Within ωB97M-V/C-PCM//B3LYP-D4, the aqueous reaction of water with the SiGe model cluster GeHF2-SiH3 that breaks the Ge–Si bond (3 further explicit waters, in pure water, associative path) (remark: this method missed its lab check; the change with temperature is unreliable; ωB97M-V's barriers for Ge and SiGe are far above those from measured etch rates) is found to have a log10 of the reaction rate per bond in 1/s from the Eyring equation for pure water at 80 °C of -14.6 and a log10 of the reaction rate per bond in 1/s from the Eyring equation for pure water at 160 °C of -10.9. Within ωB97M-V/C-PCM//B3LYP-D4, the aqueous oxidation of the Si-Si bond of SiH-Si under the dimer of a nine-atom cage cut from Si(100) and capped with H (a cluster model of silicon) by H2O2 (3 further explicit waters, etchant at 1 mol/L, multistep oxidation) (remark: this method missed its lab check; the change with temperature is unreliable) is found to have a base-10 logarithm of the per-bond Eyring rate in s⁻¹ at 80 °C and an etchant concentration of 1 mol L⁻¹ of -9.2. rupture of the Si–Ge bond of Si(GeH3)(OH)2-GeH3 (a molecular model of SiGe) on water attack assisted by 1,2-diaminoethane in aqueous medium (3 further explicit waters, etchant at 1 mol/L, associative path) was studied in ωB97M-V/C-PCM//B3LYP-D4 (remark: this method missed its lab check; the change with temperature is unreliable; ωB97M-V's barriers for Ge and SiGe are far above those from measured etch rates), where its base-10 logarithm of the per-bond Eyring rate in s⁻¹ at 80 °C and an etchant concentration of 1 mol L⁻¹ equals 6.4. Within LC-ωPBE-D3(BJ)/SMD//B3LYP-D4, the aqueous cleavage of the Si-O bond of Si(OSi(OH)3)(OH)2-OSi(OH)3 (a cluster model of SiO2) by OH⁻ (3 further explicit waters, etchant at 1 mol/L, associative path) (remark: this method missed its lab check; the change with temperature is unreliable) is found to have a base-10 logarithm of the per-bond Eyring rate in s⁻¹ at 80 °C and an etchant concentration of 1 mol L⁻¹ of 4.3. Within r2SCAN-D4/SMD//B3LYP-D4, HF-assisted hydrolysis of the Si–N bond in the silicon nitride cluster model Si(NH2)2F-NHSiH3 in aqueous solution (3 further explicit waters, etchant at 1 mol/L, associative path) (remark: this method missed its lab check; the change with temperature is unreliable; ωB97M-V's Si-N barriers are far below those from measured etch rates) is found to have a base-10 logarithm of the per-bond Eyring rate in s⁻¹ at 80 °C and an etchant concentration of 1 mol L⁻¹ of 7.5. Within r2SCAN-D4/SMD//B3LYP-D4, Si–O bond cleavage by H2O in the PSG cluster model SiF3-OPO(OH)2 in aqueous solution (3 further explicit waters, in pure water, associative path) (remark: this method missed its lab check; the change with temperature is unreliable) is found to have a log10 of the reaction rate per bond in 1/s from the Eyring equation for pure water at 80 °C of 10.2 and a log10 of the reaction rate per bond in 1/s from the Eyring equation for pure water at 160 °C of 10.8. HF2⁻-mediated Ge–Si bond scission in the SiGe model cluster GeH(SiH3)2-SiH3 in water (3 further explicit waters, etchant at 1 mol/L, direct path with no adduct) was studied in LC-ωPBE-D3(BJ)/SMD//B3LYP-D4 (remark: this method missed its lab check; the change with temperature is unreliable; ωB97M-V's barriers for Ge and SiGe are far above those from measured etch rates), where its base-10 logarithm of the per-bond Eyring rate in s⁻¹ at 80 °C and an etchant concentration of 1 mol L⁻¹ equals -15.5. HF-promoted aqueous Si–F hydrolysis in SiH(SiH3)2–F (a model cluster for Si after halogen etching) (3 further explicit waters, etchant at 1 mol/L, direct path with no adduct) was studied in ωB97M-V/C-PCM//B3LYP-D4 (remark: this method missed its lab check; the change with temperature is unreliable), where its base-10 logarithm of the per-bond Eyring rate in s⁻¹ at 80 °C and an etchant concentration of 1 mol L⁻¹ equals -0.5. Ge-H bond cleavage in GeH(SiH3)(OH)-H (SiGe cluster model) by aqueous OH⁻ (3 further explicit waters, etchant at 1 mol/L, associative path) was studied in DLPNO-CCSD(T)/CBS//B3LYP-D4 plus ωB97M-V/SMD solvation (remark: this method missed its lab check; the change with temperature is unreliable; rough, as its top isn't a saddle; ωB97M-V's barriers for Ge and SiGe are far above those from measured etch rates), where its base-10 logarithm of the per-bond Eyring rate in s⁻¹ at 80 °C and an etchant concentration of 1 mol L⁻¹ equals -5.4. Within r2SCAN-D4/SMD//B3LYP-D4, the hydrolytic cleavage in water, aided by HF, of the silicon–fluorine bond of fluorinated SiO2 modeled as a Si(OSiH3)2(OH)–F cluster (3 further explicit waters, etchant at 1 mol/L, associative path) (remark: this method missed its lab check; the change with temperature is unreliable) is found to have a base-10 logarithm of the per-bond Eyring rate in s⁻¹ at 80 °C and an etchant concentration of 1 mol L⁻¹ of 1.0. Within r2SCAN-D4/SMD//B3LYP-D4, the aqueous cleavage of the Si-Si bond of SiH2(SiH3)-SiH3 (a cluster model of silicon) by HF with HCl (3 further explicit waters, etchant at 1 mol/L, its parts already together, direct path with no adduct) (remark: this method missed its lab check; the change with temperature is unreliable) is found to have a log10 of the per-bond transition state theory rate in s⁻¹ at 80 °C with 1 M preformed etchant complex of -8.2. Within r2SCAN-D4/SMD//B3LYP-D4, water attack on a Si(OH)3-CH2SiH3 cluster representing SiC or SiCO with Si–C bond rupture in aqueous medium (1 further explicit water, in pure water, direct path with no adduct) (remark: this method missed its lab check; the change with temperature is unreliable) is found to have a log10 of the reaction rate per bond in 1/s from the Eyring equation for pure water at 80 °C of -14.9 and a log10 of the reaction rate per bond in 1/s from the Eyring equation for pure water at 160 °C of -11.1. Within r2SCAN-D4/SMD//B3LYP-D4, the aqueous cleavage of the Si-Si bond of SiF2-Si on an edge of a ten-atom cage cut from silicon and capped with H, as on a (100) face (a cluster model of silicon) by OH⁻ (3 further explicit waters, etchant at 1 mol/L, associative path) (remark: this method missed its lab check; the change with temperature is unreliable; rough, as its top isn't a saddle) is found to have a base-10 logarithm of the per-bond Eyring rate in s⁻¹ at 80 °C and an etchant concentration of 1 mol L⁻¹ of 5.5. the aqueous cleavage of the Al-O bond of [Al(OH)3-OSi(OH)3]⁻ (a cluster model of a silicate of Al) by F⁻ (3 further explicit waters, etchant at 1 mol/L, a path on which the metal first binds the new group) was studied in PBE0-D3(BJ)/SMD//B3LYP-D4 (remark: this method missed its lab check; the change with temperature is unreliable; continuum solvation is poor at so high a charge; the metal has fewer neighbors than in many solids, so may react far more easily than its film; the metal may hold too few waters; ωB97M-V's barriers on metals are below measured ones; forms with a further bridge, which can be much lower, were left out), where its base-10 logarithm of the per-bond Eyring rate in s⁻¹ at 80 °C and an etchant concentration of 1 mol L⁻¹ equals 3.3. Within ωB97M-V/C-PCM//B3LYP-D4, the aqueous cleavage of the Ge-Ge bond of Ge(GeH3)(OH)2-GeH3 (a cluster model of germanium) by water (helped by H3PO4) (3 further explicit waters, etchant at 1 mol/L, direct path with no adduct) (remark: this method missed its lab check; the change with temperature is unreliable; ωB97M-V's barriers for Ge and SiGe are far above those from measured etch rates) is found to have a base-10 logarithm of the per-bond Eyring rate in s⁻¹ at 80 °C and an etchant concentration of 1 mol L⁻¹ of -11.4 and a base-10 logarithm of the per-bond Eyring rate in s⁻¹ at 160 °C and an etchant concentration of 1 mol L⁻¹ of -8.9. the oxidation of the Si-Si bond in the SiGe cluster model SiH(GeH3)(SiH3)-SiH3 by aqueous H2O2 (3 further explicit waters, etchant at 1 mol/L, multistep oxidation) was studied in PBE0-D3(BJ)/SMD//B3LYP-D4 (remark: this method missed its lab check; the change with temperature is unreliable), where its base-10 logarithm of the per-bond Eyring rate in s⁻¹ at 80 °C and an etchant concentration of 1 mol L⁻¹ equals -6.6. Within LC-ωPBE-D3(BJ)/SMD//B3LYP-D4, the aqueous oxidation of the Si-H bond of Si(OH)3-H by HO2⁻ (3 further explicit waters, etchant at 1 mol/L, multistep oxidation) (remark: this method missed its lab check; the change with temperature is unreliable) is found to have a base-10 logarithm of the per-bond Eyring rate in s⁻¹ at 80 °C and an etchant concentration of 1 mol L⁻¹ of -0.3. Within r2SCAN-D4/SMD//B3LYP-D4, OH⁻-mediated Si–O cleavage of Si(OH)3-OGe(OH)3, a cluster model of oxidized SiGe, in aqueous solution (3 further explicit waters, etchant at 1 mol/L, associative path) (remark: this method missed its lab check; the change with temperature is unreliable) is found to have a base-10 logarithm of the per-bond Eyring rate in s⁻¹ at 80 °C and an etchant concentration of 1 mol L⁻¹ of 5.5. Within LC-ωPBE-D3(BJ)/SMD//B3LYP-D4, hydrolytic Si–N bond scission by H3O⁺ in aqueous acid for silicon oxynitride modeled as the Si(OSiH3)2(NH2)-NHSiH3 cluster (3 further explicit waters, etchant at 1 mol/L, associative path) (remark: this method missed its lab check; the change with temperature is unreliable; ωB97M-V's Si-N barriers are far below those from measured etch rates) is found to have a base-10 logarithm of the per-bond Eyring rate in s⁻¹ at 80 °C and an etchant concentration of 1 mol L⁻¹ of 7.3 and a base-10 logarithm of the per-bond Eyring rate in s⁻¹ at 160 °C and an etchant concentration of 1 mol L⁻¹ of 6.4. Within r2SCAN-D4/SMD//B3LYP-D4, the aqueous oxidation of the Ge-Ge bond of GeH(SiH3)2-GeH3 (a cluster model of SiGe) by HO2⁻ (3 further explicit waters, etchant at 1 mol/L, multistep oxidation) (remark: this method missed its lab check; the change with temperature is unreliable; ωB97M-V's barriers for Ge and SiGe are far above those from measured etch rates) is found to have a base-10 logarithm of the per-bond Eyring rate in s⁻¹ at 80 °C and an etchant concentration of 1 mol L⁻¹ of -1.7. Within r2SCAN-D4/SMD//B3LYP-D4, the aqueous cleavage of the Si-Br bond of SiH3-Br by OH⁻ (3 further explicit waters, etchant at 1 mol/L, direct path with no adduct) (remark: this method missed its lab check; the change with temperature is unreliable; rough, as its top isn't a saddle) is found to have a base-10 logarithm of the per-bond Eyring rate in s⁻¹ at 80 °C and an etchant concentration of 1 mol L⁻¹ of 7.4. Within LC-ωPBE-D3(BJ)/SMD//B3LYP-D4, F⁻-mediated splitting of In(OH)F(H2O)-NHIn(OH)2(H2O) (InN model cluster) at its In–N bond under aqueous conditions (3 further explicit waters, etchant at 1 mol/L, a path on which the metal first binds the new group) (remark: this method missed its lab check; the change with temperature is unreliable; the metal has fewer neighbors than in many solids, so may react far more easily than its film; the metal may hold too few waters; ωB97M-V's barriers on metals are below measured ones; forms with a further bridge, which can be much lower, were left out) is found to have a base-10 logarithm of the per-bond Eyring rate in s⁻¹ at 80 °C and an etchant concentration of 1 mol L⁻¹ of 2.7. Within PBE0-D3(BJ)/SMD//B3LYP-D4, the aqueous cleavage of the Si-Si bond of Si(OH)2-Si on an edge of a ten-atom cage cut from silicon and capped with H, as on a (100) face (a cluster model of silicon) by OH⁻ (3 further explicit waters, etchant at 1 mol/L, associative path) (remark: this method missed its lab check; the change with temperature is unreliable) is found to have a base-10 logarithm of the per-bond Eyring rate in s⁻¹ at 80 °C and an etchant concentration of 1 mol L⁻¹ of 2.7. Within LC-ωPBE-D3(BJ)/SMD//B3LYP-D4, the aqueous oxidation of the Si-Ge bond of SiH2(OH)-Ge(GeH3)3 (a cluster model of SiGe) by HO2⁻ (3 further explicit waters, etchant at 1 mol/L, multistep oxidation) (remark: this method missed its lab check; the change with temperature is unreliable; ωB97M-V's barriers for Ge and SiGe are far above those from measured etch rates) is found to have a base-10 logarithm of the per-bond Eyring rate in s⁻¹ at 80 °C and an etchant concentration of 1 mol L⁻¹ of 5.0.